Simulation summary

Q: What does GFN1-xTB (tight binding) give for 6H-SiC (No. 186) (starting from P63mc structure 2)?
A: The total energy with respect to the P3m1 structure is 2.01 meV/atom.

Task: estimate the revPBE result for SnSi2 (P6/mmm) (remark: doubtful: it includes the strain energy of another functional's geometry).
Answer: total energy with respect to the P3m1 structure 319.4 meV/atom

Task: estimate the revPBE result for zinc blende SiGe (No. 216).
Answer: total energy with respect to the P3m1 structure -4.43 meV/atom

Task: estimate the DFT-LDA result for Cd2SeTe (No. 115) (remark: doubtful: it includes the strain energy of another functional's geometry).
Answer: total energy with respect to the P3m1 structure -7.26 meV/atom

Q: What does GGA-PBE give for Zn2SSe (No. 115) (remark: doubtful: it includes the strain energy of another functional's geometry)?
A: The total energy with respect to the P3m1 structure is -6.12 meV/atom.

Task: estimate the r²SCAN result for Mg3ZnO4 (No. 123).
Answer: total energy with respect to the P3m1 structure -76.59 meV/atom

Task: estimate the GGA-PBE result for CuPt-ordered InGaSb2 (R3m) (remark: doubtful: it includes the strain energy of another functional's geometry).
Answer: total energy with respect to the P3m1 structure -11.64 meV/atom

Task: estimate the GGA-PBE result for InAlN2 (No. 122).
Answer: total energy with respect to the P3m1 structure -91.80 meV/atom

Task: estimate the PET-OMat-S (machine-learned potential) result for zinc blende ZnS (No. 216).
Answer: total energy with respect to the P3m1 structure -0.55 meV/atom

Q: What does GGA-PBE give for ScAlN2 (No. 33)?
A: The total energy with respect to the P3m1 structure is -60.53 meV/atom.

Q: What does r2SCAN+D3(BJ) give for zinc blende SnGe (remark: doubtful: it includes the strain energy of another functional's geometry)?
A: The total energy with respect to the P3m1 structure is -65.86 meV/atom.

Q: What does GGA-PBE give for CuIn (No. 221) (remark: doubtful: it includes the strain energy of another functional's geometry)?
A: The total energy with respect to the P3m1 structure is -41.66 meV/atom.

Task: estimate the SCAN result for CoZnO2 (No. 166) (initial structure: R-3m) (remark: doubtful: it includes the strain energy of another functional's geometry).
Answer: total energy with respect to the P3m1 structure 75.78 meV/atom

Q: What does GFN1-xTB (tight binding) give for 6H-GeC (No. 186) (initial structure: P63mc)?
A: The total energy with respect to the P3m1 structure is -0.72 meV/atom.

Task: estimate the SevenNet-0 (machine-learned potential) result for LiAlO2 (No. 194).
Answer: total energy with respect to the P3m1 structure -26.28 meV/atom